Simulation summary

Calculations on BaSrAgAs (F-43m) with HSE06 yield a volume of 30.6 A^3/atom.

Calculations on trigonal VPt2SSe5 (P3m1, No. 156) (ferromagnetic (0001) planes stacked antiferromagnetically) with HSE06 (remark: doubtful: the run may have ended in a false, metastable or unconverged electronic or spin state) yield a magnetic moment per atom of 0.03 Bohr magnetons per atom.

With r2SCAN, we obtain for orthorhombic Cd2PtSn (Cmc2_1, No. 36) a density of states N(E) averaged over approximately EF ± 0.2 eV of 0.340 states/eV per atom.

With AM05, we obtain for KBaBi (P-62m) a lowest ω_opt(Γ) (< 0 if imaginary) of 36.62 cm⁻¹.

With LAK, we obtain for L12 Fe3Pt (+0.5% (111) biaxial strain) a density of states N(E) averaged over approximately EF ± 0.2 eV of 0.685 states/eV per atom, a ⟨vF⟩ of 3.564 10⁵ m/s, a spin polarization near EF of -73.45 % and a maximum spin magnetic moment on a single atom of 3.118 μB. In the lab, unstrained Fe3Pt (Cu3Au type, Pm-3m) shows an ordered moment of 2.7 μB (for Fe, 4.2 K, atomically ordered).

With HSE06, we obtain for cubic ScPtCuAl (F-43m, No. 216) a calculated VBM–CBM gap of 0.00 eV.

Calculations on MgCdSn2O4 (Pmm2) with r2SCAN+rVV10 yield a hole conductivity effective mass (directional harmonic mean) of 0.752 m_e and an optical transition energy (median) of 2.969 eV.

With r2SCAN, we obtain for HfTa2VC3 (R3m) (-2% biaxial strain in the (0001) plane) a lattice strain Δd/d0 of the (0001) planes of 1.391 %.

Calculations on tetragonal AgCu2GaTe4 (I-42m, No. 121) (biaxially strained by +2% in the (001) plane, cell otherwise fixed) with r2SCAN yield a density of states N(E) averaged over approximately EF ± 0.2 eV of 0.634 states/eV per atom, an E(ε) − E(0) of 7.309 meV atom⁻¹ and a mean in-plane stress σ∥ (positive = tensile) of 1.995 GPa.

With HSE06, we obtain for tetragonal Ta3MoO8 (I4/mmm, No. 139) (remark: doubtful) a calculated VBM–CBM gap of 0.66 eV.

Calculations on monoclinic Pd3Au2Ga2 (C2/m, No. 12) (-2% uniaxial deformation along [001]) with HSE06 (remark: doubtful: the cells may differ in a second way, such as a distortion that only some of them made, so their differences needn't come from the stated change) yield a density of states N(E) averaged over approximately EF ± 0.2 eV of 0.271 states/eV per atom, an E(ε) − E(0) of -2.229 meV atom⁻¹ and a uniaxial stress σ (positive in tension) of -0.607 GPa.

With HISS+SOC, we obtain for cubic ordered Ba0.5Ca0.5Ta0.5Nb0.5O3 (F-43m, No. 216) (lattice parameters set to BaSrTaNbO6 values) a calculated VBM–CBM gap of 0.00 eV.